Computed values

Co5Ni4Ir intermetallic (space group P1) by r2SCAN → E_f 0.00 eV per atom
C4H11NO3S (space group P21/c) by r²SCAN+rVV10 → E_f -0.51 eV per atom
Ni8Au (space group I4/mmm) by r2SCAN → E_f 0.06 eV per atom
Fe2Pd9Ag intermetallic (space group P4/mmm) by r2SCAN → E_f -0.12 eV per atom
barium lead tantalum oxide (Ba3PbTa2O9) (space group P-3m1) by r2SCAN → E_f -2.97 eV per atom
FeNi12Sn3 intermetallic (space group P4/mmm) by r2SCAN → E_f -0.12 eV per atom
barium copper rhodium oxide (BaCu3Rh4O12) (space group Im-3) by r²SCAN+U → E_f -1.15 eV per atom
lithium lead vanadium chloride (LiPbVCl6) (space group P312) by r²SCAN+U → E_f -1.56 eV per atom
cesium cadmium zinc oxide (Cs2CdZn2O4) (space group C2/m) by r2SCAN → E_f -1.42 eV per atom
ordered W0.5Mo0.5Pt2 (space group P4/mmm) by r2SCAN → E_f -0.32 eV per atom
GdDyH2Br4 (space group P-6m2) by r²SCAN+rVV10 → E_f -1.75 eV per atom
CrPd4Pt intermetallic (space group Pmmm) by r2SCAN → E_f -0.10 eV per atom
barium aluminum telluride (Ba2AlTe4) (space group P21/m) by r²SCAN+rVV10 → E_f -1.43 eV per atom
CoRhSn4 intermetallic (space group C2/c) by r2SCAN → E_f -0.07 eV per atom
TiTaMoMn (space group P4mm) by r2SCAN → E_f -0.09 eV per atom
barium silver gold nitride (Ba8Ag2AuN) (space group P2/m) by r2SCAN → E_f -0.32 eV per atom
manganese titanium oxide (Mn5Ti3O16) (space group Cm) by r²SCAN+U → E_f -2.30 eV per atom
gold sulfide (AuS) (space group C2/m) by r²SCAN+rVV10 → E_f -0.08 eV per atom
rubidium lanthanum mercury fluoride (Rb2LaHgF8) (space group P-1) by r2SCAN → E_f -2.91 eV per atom
NbCuSi2 (space group P4/nmm) by r2SCAN → E_f -0.45 eV per atom
Mg2AuAl intermetallic (space group P63/mmc) by r2SCAN → E_f -0.41 eV per atom
iron zinc boride (Fe3ZnB2) (space group C2/m) by r2SCAN → E_f -0.17 eV per atom
cesium indium neptunium bromide (Cs2InNpBr6) (space group Pmmn) by r²SCAN+U → E_f -1.76 eV per atom
bismuth chromium protactinium oxide (Bi2CrPaO6) (space group P1) by r²SCAN+U → E_f -2.18 eV per atom
HfZrCu intermetallic (space group Cmcm) by r2SCAN → E_f -0.14 eV per atom
cesium copper phosphide (Cs4CuP2) (space group R-3m) by r²SCAN+rVV10 → E_f -0.38 eV per atom
PrFeGe2O7 (space group P21/c) by r²SCAN+U → E_f -2.33 eV per atom
SrGa2Bi2 intermetallic (space group P2/m) by r²SCAN+rVV10 → E_f -0.43 eV per atom
rhodium zinc germanide (RhZn2Ge) (space group P63/mmc) by r2SCAN → E_f -0.32 eV per atom
zirconium gold antimonide (Zr2AuSb3) (space group P-4m2) by r2SCAN → E_f -0.62 eV per atom
CrW2TeO12 (space group P1) by r2SCAN → E_f -1.75 eV per atom
KS2O3 (space group Cc) by r2SCAN → E_f -1.46 eV per atom; vs measured: formation enthalpy = -1780.7 kJ/mol for K2S4O6 (298 K)